* CoAuInBi in Pmn21, (010) surface, 21.3 Å film: PET-OMat-S (machine-learned potential) E_surf 0.6 J/m2
* monoclinic HfS4Ti in No. 10, sheet, 1 monolayer: HSE06 E_vac − E_VBM 6.5 eV
* TiMo2 in P21/m, (010) surface, 11.0 Å film: LDA work function 4.7 eV
* rhombohedral Sb2Te3 in No. 166, sheet, 3 ML: PBEsol+D3 E_vac − E_VBM 4.5 eV
* tetragonal O6Pb2TiZr in No. 99: PBEsol unit cell dimension a 3.989 Å, lattice constant c 8.432 Å, D_calc 8.037 g/cm3, mean nearest-neighbor separation 2.062 Å, nearest-neighbor distance averaged over Ti atoms 1.770 Å
* rhombohedral AuInTe2 in No. 160: PBE+D3 DOS near EF (about ±0.2 eV) 0.221 states/eV per atom, mean magnitude of the group velocity on the Fermi surface 4.264 10⁵ m/s
* (010) orthorhombic HfO8Zr3 surface in No. 71, 10.4 Å thick: B3LYP E_vac − E_VBM 8.2 eV
* GeSb4Se8Sn, sheet: r2SCAN (remark: doubtful) E_vac − E_VBM 5.6 eV